When ScPt2In7 (space group #139) is calculated with r²SCAN, the width of hyperbolic range is 0.00 eV and the mean interband ε2 from 800 to 2500 nm is 52.
We ran r²SCAN+rVV10 on NaCd2GaTe4 (space group #121) and found that its nearest neighbours (Ga–Te) is 2.61 Å, its nearest neighbours (Cd–Te) is 2.84 Å and its nearest neighbours (Na–Te) is 3.00 Å.
We ran r²SCAN on Ni3Pt5 (space group #65) and found that its states at Fermi level with spin-orbit coupling is 1.20 per eV per atom and its cohesive energy with spin-orbit coupling is 5.02 eV/atom.
We ran r²SCAN+U on Cu2In2O5 (space group #13) and found that its mean Bader basin volume (Cu) is 10.6 Å³, its mean Bader basin volume (In) is 11.8 Å³ and its mean Bader basin volume (O) is 12.5 Å³.
When Pb2Cu2Br7 (space group #12) is calculated with r²SCAN+rVV10 shifted to the HSE06 gap, the onset of direct absorption at 10 per μm is 1.35 eV and the efficiency of an ideal solar cell 0.5 μm thick by direct absorption is 29.9 %.
We ran r²SCAN+rVV10 shifted to the HSE06 gap on Tl3SmSb2Se6 (space group #12) and found that its refractive index at long wavelengths is 3.72, its electronic permittivity is 13.8, its refractive index at 589 nm is 5.02, its birefringence at long wavelengths is 0.061, its birefringence at 589 nm is 0.135 and its onset of direct absorption at 1 per μm is 1.57 eV.
When antimony-121 Mössbauer spectra of KMo2SbO8 (space group #2) is calculated with r²SCAN, the isomer shift against InSb (Sb) is -5.52 mm/s, the quadrupole coupling (Sb) is 13.86 mm/s, the field gradient Vzz (Sb) is -31.6 ×10²¹ V/m² and the field gradient's asymmetry (Sb) is 0.19.
When ScTaSn (space group #129) is calculated with r²SCAN, the formation energy is -0.4 eV/atom.